Computed values

According to MEAM (force field), the (10-10) surface of Ti (P6/mmm) (10.6 Å film) has a surface energy of 2.77 J/m2. As measured, Ti (phase not stated) has a mean surface energy of 1.7 J/m² (high temperature, printed temperature unit doubtful).

According to DFT-r2SCAN, rhombohedral nickel tin lead sulfide (Ni₃SnPbS₂) (R3̄m) has a volume of 17.0 Å³/atom.

At the DFT-PBEsol level, trigonal indium gallium arsenide (In₂GaAs₃) (P3m1) shows a lattice constant a of 4.205 Å, a lattice constant c of 10.33 Å, a density of 5.503 g/cm³, a mean distance to the nearest neighbour of 2.542 Å and a shortest distance between two atoms of 2.450 Å.

According to DFT-PBEsol, CuPt-ordered In₀.₅Ga₀.₅Sb has a lattice constant a of 4.468 Å and a lattice constant c of 21.94 Å.